Simulation summary

MoOCl3 adsorbed on Mo(110) precovered with 10.7 H per nm², 1.12 nm² cell
functional: optB88-vdW//rev-vdW-DF2
remark: the same calculation in rev-vdW-DF2 missed its lab check on clean surfaces; it may split as it lands; an adsorbed state may be short-lived
change in adsorption energy from the clean surface (positive if weaker): 1.04 eV

H2 adsorbed on Ru(0001) precovered with 2.9 CH2CHCH2 per nm², 1.02 nm² cell
functional: RPBE//rev-vdW-DF2
remark: the same calculation in rev-vdW-DF2 missed its lab check on clean surfaces; it may split as it lands
change in adsorption energy from the clean surface (positive if weaker): 0.17 eV

SiH3SiH2 adsorbed on Si-terminated NbSi2(10-12) precovered with 9.1 Cl per nm², surface cell area 1.53 nm²
functional: RPBE//rev-vdW-DF2
remark: the same calculation in rev-vdW-DF2 missed its lab check on clean surfaces; the surface itself rearranges; the layer rearranges into a higher form than its reference, and a lower one may exist; an adsorbed state may be short-lived; the layer has a lower arrangement that the search missed; the search may have missed a lower arrangement of the layer; may include a further rebuilding of the surface; the clean surface was searched harder than the layer
change in adsorption energy from the clean surface (positive if weaker): 1.54 eV

Zn(C2H5)2 on the Ir(111) surface at a hexafluoroacetylacetonate precoverage of 1.9 nm⁻², 1.61 nm² cell, hfac: hexafluoroacetylacetonate
functional: RPBE//rev-vdW-DF2
remark: the same calculation in rev-vdW-DF2 missed its lab check on clean surfaces; an adsorbed state may be short-lived; it may split as it lands; the clean surface's cell may differ in width
change in adsorption energy from the clean surface (positive if weaker): 0.97 eV

Rh(EtCp)(cod) adsorbed on Rh(211) precovered with 7.9 NH per nm², 1.78 nm² cell, cod: 1,5-cyclooctadiene
functional: optB88-vdW//rev-vdW-DF2
remark: the same calculation in rev-vdW-DF2 missed its lab check on clean surfaces; an adsorbate's ring lies on the surface, and has nearly left its metal; an adsorbed state may be short-lived; it binds differently on the clean surface
change in adsorption energy from the clean surface (positive if weaker): 2.00 eV

SiH3Cl* on Ni/Si-terminated NiSi(111) bearing 1.3 pre-adsorbed N,N′-diisopropylacetamidinate (iPr-amd) ligands per nm², 1.54 nm² cell, iPr-amd: N,N'-diisopropylacetamidinate
functional: optB88-vdW//rev-vdW-DF2
remark: the same calculation in rev-vdW-DF2 missed its lab check on clean surfaces; an adsorbed state may be short-lived; the clean surface's cell may differ in width
change in adsorption energy from the clean surface (positive if weaker): -0.18 eV

Al(CH3CH(CH2)CH3)3 adsorbed on Al-terminated RuAl(100) precovered with 1.9 acac per nm², 1.61 nm² cell, acac: acetylacetonate
functional: rev-vdW-DF2
remark: this method missed its lab check on clean surfaces; it binds differently on the clean surface
change in adsorption energy from the clean surface (positive if weaker): -0.17 eV

SiH3N(CH3)2 on the Si-terminated (111) facet of TiSi2 (C54 structure) after preadsorption of 1.7 C6H6 per nm², surface cell area 1.82 nm²
functional: r²SCAN+rVV10//rev-vdW-DF2
remark: the same calculation in rev-vdW-DF2 missed its lab check on clean surfaces; an adsorbed state may be short-lived; the clean surface's cell may differ in width
change in adsorption energy from the clean surface (positive if weaker): 0.04 eV